Computed values

Q: What does MACE-MPA-0 (machine-learned potential) give for the Na-Ba-Cd-Bi compound NaBaCdBi (F-43m, cubic)?
A: The V/N is 34.6 A^3/atom.

Task: estimate the DD-r2SCANH result for CSe2 (Cmce, orthorhombic).
Answer: calculated band gap Eg 4.29 eV

Task: estimate the r2SCAN result for the Ca-La-Y-Cu compound CaLaYCu6 (P6/mmm, hexagonal).
Answer: DOS near EF (about ±0.4 eV) 0.604 states/eV per atom

Task: estimate the r2SCAN result for Au (Fm-3m) (+1.5% biaxial strain in the (111) plane, other dimensions held).
Answer: mean NN distance 2.932 Å, smallest first-neighbour distance of gold 2.932 Å and maximum distance from Au to its first-shell neighbors 2.961 Å